We ran LAK on a free-standing 2D crystal of ZrTiS₆ (strained +4.5% along both in-plane axes) (remark: doubtful) and found that its ionization energy is 6.3 eV.